Simulation summary

α-cristobalite SiO2(101) with 4.9 single silanols per nm², Si atom (in H3OSi; bonded to 2 H and O, and to O of the surface) of the adsorbed product of the step O-SiH2I* + H2O → O-SiH2(OH)* + HI (earlier: SiH2I2 binds at O-H and loses I as HI), coverage 0.61 per nm²; r2SCAN+rVV10 (remark: the product may have lower forms); shortest bond length Si-H 1.47 Å; longest bond length Si-H 1.48 Å; bond length Si-O 1.64 Å; bond length Si-O (to the surface) 1.62 Å; height above the adsorbate-free surface's top heavy atom 1.5 Å
clean (110) surface of molybdenum, Si atom (bonded to 3 H and N, and to 3 Mo of the surface) of intact adsorbed SiH3(NiPr2), coverage 0.89 per nm²; r2SCAN+rVV10 (remark: at best metastable, as a reacted form is lower); shortest bond length Si-H 1.49 Å; longest bond length Si-H 1.71 Å; bond length Si-N 1.85 Å; shortest bond length Si-Mo (to the surface) 2.54 Å; longest bond length Si-Mo (to the surface) 2.78 Å; height above the adsorbate-free surface's top heavy atom 2.0 Å
clean (111) surface of copper, Si atom (bonded to 3 H, and to 2 Cu of the surface; one of 2 alike) of intact adsorbed Si3H8, coverage 1.14 per nm²; r2SCAN+rVV10 (remark: partly dissociated, with a bond stretched by over 18%); shortest bond length Si-H 1.49 Å; longest bond length Si-H 1.63 Å; shortest bond length Si-Cu (to the surface) 2.34 Å; longest bond length Si-Cu (to the surface) 2.35 Å; height above the adsorbate-free surface's top heavy atom 2.0 Å
Si(100)-(2×1):H with H–Si–Si–H dimers, surface Si atom (bonded to 2 H and 2 Si; 0.1 Å above the adsorbate-free surface's top heavy atom) beside reacted F2 (split into 2 × F (on Si)), coverage 0.85 per nm²; r2SCAN+rVV10 (remark: other products may be lower); shortest bond length Si-H 1.48 Å; longest bond length Si-H 1.49 Å; bond length Si-Si 2.35 Å